Compound & Space group & System & Functional & Remark & Result \\
\hline
HfO$_{2}$ & P2$_{1}$/c & baddeleyite, a < b < c, β = 100°, compressive load ∥ [010], other σ$_{ij}$ = 0 & r2SCAN & - & lowest phonon frequency at 8% compressive strain (small-supercell wavevectors, translational modes excluded, negative if imaginary) 2.59 THz; lowest phonon frequency at 9% compressive strain (small-supercell wavevectors, translational modes excluded, negative if imaginary) 2.53 THz \\
intermediate minimum on the reaction profile for Si–O scission by the F⁻ anion in the water-solvated SiO$_{2}$ model cluster Si(OH)$_{3}$-OSi(OH)$_{3}$ & - & 3 further explicit waters, etchant at 1 mol/L, associative path; at this point: adduct & ωB97M-V/SMD//B3LYP-D4 & - & WBI(Si–O_leaving) 0.53; IAO atomic charge at the Si centre 1.91 e; IAO-derived partial atomic charge on the O being displaced -1.03 e; Si–F Wiberg index for the newly created bond 0.48 \\
amorphous oxide with a metal composition of In:Ga:Zn = 2:1:1 & - & In atom (bonded to 5 O; 2.36 Å from the defect) at an O vacancy (charge +2; the missing O was bonded to 1 In, 1 Ga and 2 Zn; nearest metals Zn at 1.9 Å, In at 2.4 Å, Zn at 2.8 Å, Ga at 2.8 Å and Ga at 3.6 Å) & r2SCAN & such values missed their lab check, which had only other elements; a learned potential made the glass; includes a lasting rearrangement of the glass; the sign means little, as η is near 1 & ¹¹⁵In nuclear quadrupole coupling constant (C_Q) 251 MHz; η$_{Q}$ 0.94 \\
reaction SiHClBr(g) + e⁻ → SiClBr(g) + H⁻(g) & - & - & r2SCAN-D4//ωB97X-D3(BJ) & not checked against measurements & reaction threshold energy from thermochemistry at 0 K 1.53 eV \\